DFT-PBE gives Ba2TiSnO6 (P4mm) a mixing energy relative to BaTiO3 and BaSnO3 in the R3m structure of -4.587 meV per atom.